Calculations on barium-site lanthanum (La<sub>Ba</sub>) in BaGa<sub>4</sub> (space group #139) (1/5 substitution) with HSE06 hybrid DFT yield a substitution energy E<sub>sub</sub> of -0.37 eV.

With r2SCAN meta-GGA, we obtain for a neutral Mg-on-Pt antisite in MgPt2Ga (space group P4/mmm) (32-atom cell) an average outward displacement of the defect's nearest neighbors of 0.028 Å and a largest displacement of a host atom of 0.090 Å.

Measurements on GaP (zinc-blende, F-43m) find a surface energy of 1.9 J/m² ((110) face). With r2SCAN meta-GGA, we obtain for the GaP(001) surface (space group #136) (film thickness 7.7 Å) a surface formation energy of 0.80 J/m².

Calculations on the NbPd<sub>2</sub>(010) surface (space group #71) (film thickness 9.8 Å) with PET-OMAD-S (machine-learned potential) yield a surface formation energy of 2.44 J/m².

With vdW-DF2, we obtain for strontium-site iridium (Ir<sub>Sr</sub>) in Sr<sub>2</sub>SnO<sub>4</sub> (space group #138) (1/8 substitution) a M<sub>tot</sub> per cell of 1.001 μ_B and a maximum site-projected spin moment of 0.612 μ_B.

Calculations on the CuZn<sub>2</sub>P<sub>2</sub>O<sub>8</sub>(001) surface (space group #2) (film thickness 18.4 Å) with DFT (PBEsol) yield a maximum site-projected spin moment of 0.624 μ_B.

Calculations on the Hf<sub>5</sub>Ru<sub>4</sub>In(110) surface (space group #123) (film thickness 6.7 Å) with DFT (PBEsol) yield a surface formation energy of 2.20 J/m².

Calculations on Zr2Ni2InSb (space group I-42d) with PET-OMat-S (machine-learned potential) yield a c<sub>44</sub> of 59.53 GPa, a highest Γ-point phonon frequency of the simulation cell of 222.6 cm⁻¹, a VRH Poisson's ratio of 0.239, a polycrystalline longitudinal sound velocity of 5.082 km s⁻¹, a shear sound speed (polycrystalline) of 2.977 km s⁻¹ and a Debye temperature Θ<sub>D</sub> from the average sound velocity of 366.6 K.